First-principles data

Compound & Symmetry & Case & Functional & WF [eV] & measured \\
\hline
Sr$_3$Nb$_4$O$_{12}$(110) surface & Im$\bar{3}$ & outermost layer a half layer of O, subsurface 2 O and Sr$_2$Nb$_2$O$_2$ & DFT (r2SCAN) & 3.99 & - \\
ytterbium diboride(0001) surface & P6/mmm & outermost layer Yb, subsurface 2 B & DFT (r2SCAN) & 3.81 & - \\
Y$_2$MnZnC(110) surface & P4/mmm & outermost layer 2 Y, subsurface MnZnC & DFT (r2SCAN) & 3.02 & - \\
SrAu$_2$Si$_2$(101) surface & I4/mmm & outermost layer Au, subsurface Si & DFT (r2SCAN) & 4.85 & - \\
Cu$_3$Sn(101) surface & I4/mmm & outermost layer a half layer of Cu, subsurface Cu and Sn & DFT (r2SCAN) & 4.42 & - \\
La$_3$Au$_4$Zn$_4$(011) surface & Immm & outermost layer LaZn, subsurface Au & DFT (r2SCAN) & 3.04 & - \\
NdPtSn(11$\bar{2}$1) surface & P$\bar{6}$2m & outermost layer PtSn, subsurface Nd & DFT (r2SCAN) & 4.07 & - \\
TbCu4In & No. 216 & (1 1 0) surface, TbCu2In termination above 2 Cu & DFT (r2SCAN) & 3.79 & - \\
BaPd$_2$SnBi(001) surface & P2$_1$/m & outermost layer Ba, subsurface Sn & r2SCAN+rVV10 & 1.85 & - \\
La$_3$Si$_3$Cl$_2$(51$\bar{2}$) surface & C2/m & outermost layer Cl (out of SiCl), subsurface Si (out of SiCl) and La$_2$Si$_2$Cl & r2SCAN+rVV10 & 3.41 & - \\
Y$_5$Zn$_4$Al(100) surface & P4/mmm & outermost layer 5 Y, subsurface Zn$_4$Al & DFT (r2SCAN) & 3.11 & - \\
NiSi & Pmmn & (001) surface, ending in Ni over Si & DFT (r2SCAN) & 4.14 & NiSi (Pnma): work function = 4.84 eV (approximate value) \\
antiperovskite Fe$_3$SnC(100) surface & - & outermost layer Fe$_2$C, subsurface FeSn & DFT (r2SCAN) & 4.76 & - \\
NiIr$_2$(001) surface & Immm & outermost layer Ir, subsurface Ir & DFT (r2SCAN) & 5.37 & - \\
SrNi$_2$Rh$_3$(10$\bar{1}$1) surface & P6/mmm & outermost layer a half layer of Ni, subsurface Rh & DFT (r2SCAN) & 4.22 & - \\
EuNbO3 & Imma & (011) surface, ending in half a plane of Nb over O & DFT (r2SCAN) & 3.00 & - \\
Mn$_5$Si(110) surface & Cmmm & outermost layer a half layer of Mn, subsurface Mn, Mn and Si & DFT (r2SCAN) & 3.78 & - \\
Zr$_5$Pb$_3$S(0001) surface & P6$_3$/mcm & outermost layer Zr$_2$S, subsurface Zr$_3$Pb$_3$ & DFT (r2SCAN) & 2.99 & - \\
Ta$_2$AuAl(001) surface & I4/mmm & outermost layer 2 Ta, subsurface AuAl & DFT (r2SCAN) & 5.17 & - \\
Mg$_5$Pd$_2$(10$\bar{1}$0) surface & P6$_3$/mmc & outermost layer a half layer of Mg, subsurface Mg & DFT (r2SCAN) & 3.60 & - \\
Rh$_3$ZnIn$_3$(01$\bar{1}$2) surface & R$\bar{3}$m & outermost layer a half layer of RhZnIn, subsurface Rh$_2$In$_2$ & DFT (r2SCAN) & 4.33 & - \\
CaMgAg(100) surface & Pnma & outermost layer Ca, subsurface Mg & DFT (r2SCAN) & 2.81 & - \\
LaCF(100) surface & C2/m & outermost layer a half layer of La, subsurface C & DFT (r2SCAN) & 1.88 & - \\
YCu4Au & F-43m & (111) surface, ending in Y over Cu & DFT (r2SCAN) & 3.00 & - \\